Computed values

Calculations on an initially uncovered monoclinic-phase ZrO2 (-111) facet following adsorption of 3.0 HCl per square nanometre (1.33 nm² cell) with RPBE//r2SCAN+rVV10 (remark: a rebuilt layer, which a real surface needn't reach) yield a shift of the vacuum level from the unmodified surface (against the potential deep in the slab) of 0.41 eV.
With DD-r2SCAN, we obtain for a vacancy of Si next to interstitial H in 4H-SiC (P63mc) (in its lowest form at each charge) (remark: the spin is unsure; its two charges lie on unlike sites or axes; not checked against measurements) a transition level above valence band (-1/-2) of 2.46 eV, a pressure coefficient of the transition level's height above the valence band (-1/-2) of 6 meV/GPa and a pressure coefficient of the transition level's depth below the conduction band (-1/-2) of -4 meV/GPa.
Calculations on gaseous FeCl(CO)4 (name: tetracarbonylchloroiron) with binary-encounter-Bethe (BEB) theory on Hartree-Fock orbitals with an ωB97M-V threshold (remark: not checked against measurements) yield a total electron-impact ionization cross section at 10 eV of 0.211 Å², a total electron-impact ionization cross section at 12 eV of 0.573 Å², a total electron-impact ionization cross section at 15 eV of 1.69 Å² and a total electron-impact ionization cross section at 20 eV of 3.79 Å².
Calculations on a substitutional niobium impurity in cubic diamond (carbon) (net spin 1 μB at charge 0 and 2 μB at charge -1) with DD-r2SCAN yield a mass-weighted displacement ΔQ between the charge states (0/-1) of 0.28 amu^½ Å and a largest displacement of an atom between the charge states (0/-1) of 0.02 Å.